chlorine replacing ruthenium at a Σ5 (210)[001] symmetrical tilt boundary in CsCl-structured RuAl, GB solute coverage = 2.51 atoms nm⁻² by LAK + Landauer transport (remark: the same calculation in r2SCAN missed its lab check on pure metals' clean boundaries; the solute changed the boundary's structure; may not be converged) => RA_doped − RA_clean -0.040 fΩ m², areal resistance 1.91 fΩ m², mean electron reflectivity 71.8 %, Landauer conductance per unit area 0.3753 ×10¹⁵ S/m²
F at the Σ11 (113)[1-10] STGB in fcc Rh, replacing Rh, 1.19 solute atoms per nm² by LAK + Landauer transport (remark: the same calculation in r2SCAN missed its lab check on pure metals' clean boundaries; may not be converged) => RA_doped − RA_clean 0.055 fΩ m², areal resistance 0.241 fΩ m², mean electron reflectivity 36.4 %, Landauer conductance per unit area 1.513 ×10¹⁵ S/m²
Co-substituted (112)[1-10] STGB (Mo site) of C11b MoSi2, GB solute coverage = 4.89 atoms nm⁻² by PBEsol + Landauer transport (remark: the same calculation in r2SCAN missed its lab check on pure metals' clean boundaries; the functionals differ widely on the added resistance; may not be converged; sensitive to the cell, as the crystal has few channels) => RA_doped − RA_clean 0.7 fΩ m², areal resistance 14.4 fΩ m², mean electron reflectivity 67.5 %, Landauer conductance per unit area 0.04694 ×10¹⁵ S/m²
Cl at the Σ11 (113)[1-10] STGB in fcc Ir, replacing Ir, 1.17 solute atoms per nm² by PBEsol + Landauer transport (remark: the same calculation in r2SCAN missed its lab check on pure metals' clean boundaries; may not be converged) => RA_doped − RA_clean 0.064 fΩ m², areal resistance 0.343 fΩ m², mean electron reflectivity 41.3 %, Landauer conductance per unit area 1.204 ×10¹⁵ S/m²
Ti substituting for Al at the Σ5 (310)[001] symmetric tilt grain boundary in CsCl-type NiAl, 1.29 solute atoms per nm² by LAK + Landauer transport (remark: the same calculation in r2SCAN missed its lab check on pure metals' clean boundaries; may not be converged) => RA_doped − RA_clean 0.163 fΩ m², areal resistance 0.758 fΩ m², mean electron reflectivity 43.1 %, Landauer conductance per unit area 0.5681 ×10¹⁵ S/m²
Co at the (11-22)[1-100] symmetric tilt grain boundary in hcp Ru, substituting for Ru, 1.06 solute atoms per nm² by LDA + Landauer transport (remark: the same calculation in r2SCAN missed its lab check on pure metals' clean boundaries; what a magnetic solute adds depends strongly on the functional; the functionals differ on the solute's moment; may not be converged; its magnetic state is unsure) => RA_doped − RA_clean 0.015 fΩ m², areal resistance 0.405 fΩ m², mean electron reflectivity 40.5 %, Landauer conductance per unit area 0.9990 ×10¹⁵ S/m²
P_Ni substitutional defect at the (101) twin boundary of MnP-type NiSi, GB solute coverage = 0.99 atoms nm⁻² by r2SCAN + Landauer transport (remark: this method missed its lab check on pure metals' clean boundaries; a lower structure may exist; may not be converged) => RA_doped − RA_clean -0.050 fΩ m², areal resistance 1.63 fΩ m², mean electron reflectivity 50.4 %, Landauer conductance per unit area 0.3095 ×10¹⁵ S/m²
S at the Σ13(510)[001] symmetric tilt GB in bcc Mo, interstitial, 1.32 solute atoms/nm² by r2SCAN + Landauer transport (remark: this method missed its lab check on pure metals' clean boundaries; may not be converged) => RA_doped − RA_clean 0.069 fΩ m², areal resistance 0.657 fΩ m², mean electron reflectivity 44.8 %, Landauer conductance per unit area 0.6812 ×10¹⁵ S/m²
Sc segregated at the fcc Cu Σ5 (210)[001] symmetric tilt GB, replacing Cu, 7.0 solute atoms per nm² by LAK + Landauer transport (remark: the same calculation in r2SCAN missed its lab check on pure metals' clean boundaries; the solute changed the boundary's structure; may not be converged) => RA_doped − RA_clean 0.39 fΩ m², areal resistance 0.535 fΩ m², mean electron reflectivity 38.2 %, Landauer conductance per unit area 0.7140 ×10¹⁵ S/m²
P substituting for Al at the Σ11 (113)[1-10] symmetric tilt grain boundary in L12 Al3Sc, GB solute coverage = 1.81 atoms nm⁻² by LAK + Landauer transport (remark: the same calculation in r2SCAN missed its lab check on pure metals' clean boundaries; may not be converged) => RA_doped − RA_clean -0.050 fΩ m², areal resistance 1.73 fΩ m², mean electron reflectivity 49.7 %, Landauer conductance per unit area 0.2873 ×10¹⁵ S/m²
substitutional Ni on Co sites at the Σ11 (113)[1-10] STGB in fluorite CoSi2, GB solute coverage = 2.13 atoms nm⁻² by r2SCAN + Landauer transport (remark: this method missed its lab check on pure metals' clean boundaries; the solute hardly binds there; the solute's site lies off the boundary plane; may not be converged) => RA_doped − RA_clean 0.22 fΩ m², areal resistance 2.20 fΩ m², mean electron reflectivity 63.9 %, Landauer conductance per unit area 0.2899 ×10¹⁵ S/m²
O interstitial at the asymmetric Σ75 (3 -4 0)/(2 -11 10) grain boundary in bcc W (52.2°), rank 3 among 117 sites, lowest MLIP energy first, solute density 0.66 nm⁻² by r2SCAN + Landauer transport (remark: this method missed its lab check on pure metals' clean boundaries) => RA_doped − RA_clean -0.003 fΩ m², areal resistance 1.62 fΩ m², mean electron reflection probability for incidence from the (3 -4 0) grain 56.8 %, mean electron reflection probability for incidence from the (2 -11 10) grain 57.2 %, Landauer conductance per unit area 0.3510 ×10¹⁵ S/m²
Al substituting for Si at the (113) twin boundary in C54 TiSi2, 2.79 solute atoms per nm², with a the shortest axis and c the longest by r2SCAN + Landauer transport (remark: this method missed its lab check on pure metals' clean boundaries; may not be converged) => RA_doped − RA_clean 0.090 fΩ m², areal resistance 1.76 fΩ m², mean electron reflectivity 51.4 %, Landauer conductance per unit area 0.2915 ×10¹⁵ S/m²